Calculated properties

Q: What does r2SCAN+D3(BJ) give for a Br atom occupying a Se lattice site (BrSe) (site 4 of 4) in SnSSe (space group Cm) (on 1 of 8 sublattice sites) (remark: doubtful: it includes the strain energy of another functional's geometry)?
A: The substitution energy E_sub is -0.2 eV.

Task: estimate the PET-OMat-S (machine-learned potential) result for a Cu atom occupying a Li lattice site (CuLi) (site 1 of 2) in Li4Nb3Ti (space group R-3m) (biaxial ε∥ = -1% on (111), doping level 1/16).
Answer: substitution energy E_sub -1.1 eV

Task: estimate the PBE result for a Fe atom occupying a Ga lattice site (FeGa) (4-fold site) in AlGaNAs (space group P3m1) (on 1 of 8 sublattice sites) (remark: doubtful: it includes the strain energy of another functional's geometry).
Answer: substitution energy E_sub 0.6 eV

Q: What does MACE-MPA-0 (machine-learned potential) give for a Ge atom occupying an Al lattice site (GeAl) in AlGa3In2As6 (space group P3m1) (on 1 of 4 sublattice sites)?
A: The substitution energy E_sub is 1.2 eV.

Task: estimate the PET-OMat-S+D3(BJ) (machine-learned potential) result for a La atom occupying a Ca lattice site (LaCa) (8-fold site) in MgSrCa2Si2 (space group P21/c) (on 1 of 8 sublattice sites).
Answer: substitution energy E_sub -0.1 eV

Q: What does SevenNet-l3i5 (machine-learned potential) give for Zr substituting for Y (site 1 of 3) in YScN2 (space group P3m1) (1 in 9)?
A: The substitution energy E_sub is -0.6 eV.

Q: What does LDA give for a Co atom occupying a Cu lattice site (CoCu) in CuAu3 (space group P4/mmm) (on 1 of 8 sublattice sites) (remark: doubtful: it includes the strain energy of another functional's geometry)?
A: The substitution energy E_sub is 0.9 eV.

Q: What does PBEsol give for Sn substituting for Al (site 1 of 3) in GaAl2P3 (space group C222) (1 in 8)?
A: The substitution energy E_sub is 1.9 eV.